Simulation summary

PBEsol predicts that GaAl6P4As3 (R3m) (+2% (11-20) biaxial strain, out-of-plane dimension fixed) has a total energy per atom referenced to zero strain of 9.916 meV atom⁻¹ and an average in-plane normal stress (+ tensile, − compressive) of 3.563 GPa.
PET-MAD-S 1.6 (machine-learned potential) gives HfMoPt4 (Pmmm) a lowest optical phonon frequency at Γ (imaginary shown as negative) of 74.26 1/cm.
r2SCAN predicts that B3N2P (I-4m2) has a m_e* of 0.43 m₀.
PBEsol predicts that CuHg2GaSe3S (Cm) has an incompressibility of 62 GPa.
MACE-MPA-0 (machine-learned potential) gives ZnIn2HfO6 (R3) (remark: without LO-TO splitting) a highest-frequency Γ mode without LO–TO splitting of 635 1/cm.
LDA (VWN) gives BeSe (P-3m1) (on the lattice of BeS) a calculated lowest direct bandgap of 3.977 eV. Experiment gives unstrained BeSe (zincblende, F-43m) a smallest direct gap of 5.5 eV (direct gap at zone centre).
r2SCAN gives YPt3P (P4mm) (under biaxial strain of -2% in the (001) plane) a strain component in the direction normal to (001) of 1.650 %.
PET-OMat-S (machine-learned potential) gives ordered Mg0.5Zn0.5Se (P-4m2) (+2.25% (001) biaxial strain, out-of-plane dimension fixed) a total energy per atom referenced to zero strain of 8.206 meV atom⁻¹ and an average in-plane normal stress (+ tensile, − compressive) of 2.205 GPa.